DFT results

triclinic NiCo3Ti2SiGe3 [P1] | DFT (PBEsol) | DOS near EF (about ±0.4 eV) 0.788 states/eV per atom | ΔE_mix vs. C222 Ti2Co3NiSi4 and C222 Ti2Co3NiGe4 0.789 meV per atom
orthorhombic Cd2Sr(110) [Imma], 6.4-Å-thick slab | SOGGA | DOS near EF (about ±0.2 eV) 0.698 states/eV per atom
tetragonal CdNa2SiSe4 [I-42m] | vdW-DF3-opt2 | calculated min. direct gap 2.090 eV
In8P5As2Sb [Amm2], Se substituting for As (site 2 of 2), 25% Se | HSE06 hybrid DFT | calculated largest eigenvalue gap in the neighborhood of the Fermi level 0.578 eV | calculated energy gap between occupied and unoccupied states 0.000 eV
rhombohedral OsBaF6 [R-3m] | r2SCAN meta-GGA | mean atomic volume 14.8 Å³ per atom
Ag3Cu2Al3 [P3m1] | PET-MAD-S 1.6 (machine-learned potential) | K0 102 GPa
Cr2W, film, in (10-10) orientation,, thickness of about 8 Å, with substitution of the outermost Cr by V | r2SCAN meta-GGA | electron work function 4.45 eV
tetragonal FeTi2 [I4/mmm] | HSE06 hybrid DFT | calculated VBM–CBM gap 0.00 eV
rhombohedral Cd3Mg2SSe4 [R3m] | PET-MAD-S 1.6 (machine-learned potential) | enthalpy of formation -1.07 eV/atom
Cs2LiRhCl6 [P-3m1], S substituting for Cl, 1 in 18 | r2SCAN meta-GGA | energy of substitution 2.25 eV
triclinic Cd3ZnHg2S2Se4 [P1] | HSE06 hybrid DFT | calculated VBM–CBM gap 1.14 eV
monoclinic CaSrSiO4 [P21/m], Al_Si, substituted fraction x = 1/4 | vdW-DF2 | net spin magnetization integrated over the cell 1 Bohr magnetons | highest spin magnetic moment among all atomic sites 0.602 Bohr magnetons
Pt5Ni4Cu [P4/mmm], (110) surface, 3.8 Å film | HSE06 hybrid DFT | DOS near EF (about ±0.2 eV) 0.409 states/eV per atom | spin polarisation in the vicinity of the Fermi level -29.11 % | highest spin magnetic moment among all atomic sites 1.423 Bohr magnetons
Ba2BiTaO6 [R-3], neutral Bi vacancy, 40-atom cell, from the pure elements | MACE-MPA-0 (machine-learned potential) | formation energy E_f 3.80 eV
rhombohedral Al3PtNb2 [R-3m] | vdW-DF3-opt2 | DOS near EF (about ±0.4 eV) 0.520 states/eV per atom
cubic FeMnTi2(110) [Fm-3m], 6.2-Å-thick slab | DFT (PBEsol) | net magnetic moment μ 0.44 μB per atom
cubic Pt4NiU [F-43m] | MACE-MPA-0 (machine-learned potential) | GH 77.92 GPa | E_Hill 209.3 GPa | elastic stiffness coefficient c11 301.8 GPa | elastic stiffness coefficient c12 183.0 GPa | elastic stiffness coefficient c44 93.44 GPa | ω_max(Γ) of the simulation cell 260.1 1/cm
tetragonal AuAgRb2H6 [I4/mmm], neutral Vac_Rb, calculated in a cell of 40 atoms | HSE06 hybrid DFT | calculated largest eigenvalue gap in the neighborhood of the Fermi level 2.777 eV | calculated energy gap between occupied and unoccupied states 0.000 eV
tetragonal CuZnRu2Sc8 [I4/mmm] | DFT-LDA (remark: doubtful: it includes the strain energy of another functional's geometry) | ΔE_mix vs. P4/mmm Sc4RuZn and P4/mmm Sc4RuCu 6.923 meV per atom
Na4CdAs2 [R-3m], (11-20) surface, 12.8 Å film | HISS | ionization potential 4.09 eV
tetragonal SnInCo2La10 [I4/mmm] | SG4 | mean atomic volume 28.0 Å³ per atom
tetragonal AlZn3Ca(100) [I4mm], 4.2-Å-thick slab | r2SCAN meta-GGA | nearest-neighbor distance averaged over all atoms 2.596 Å | vertical distance between the film's topmost and bottommost nuclei 2.626 Å | min. internuclear distance 2.491 Å
tetragonal Ga2S2Te [I41md], Al_Ga, substituted fraction x = 1/12 | r2SCAN meta-GGA | calculated largest eigenvalue gap in the neighborhood of the Fermi level 2.466 eV | calculated energy gap between occupied and unoccupied states 2.466 eV
monoclinic Al5AsP3Sb [Cm] | r2SCAN meta-GGA | enthalpy of formation -0.59 eV/atom